Computed values

| Crystal | Case | Theory | Remark | Initial-state O 1s binding energy relative to the average for oxygen in the defect-free film [eV] | ΔE_B(O 1s, initial state) with respect to the same site in the defect-free cell [eV] |
|---|---|---|---|---|---|
| low-density a-InGaZnO4 model with ρ = 5.53 g·cm⁻³ | O atom (bonded to 1 In and 2 Ga; 3.97 Å from the defect) (the higher in shift of 2 such) at interstitial H (charge +1; as a hydroxyl; nearest metals Zn at 2.3 Å, Zn at 2.4 Å, In at 2.5 Å, Ga at 2.7 Å and Ga at 3.4 Å) | r2SCAN | not checked against measurements; a learned potential made the glass; without the cell's charged background, about 0.2 eV higher per unit of positive charge; with the core hole its sign may differ | 0.52 | 0.05 |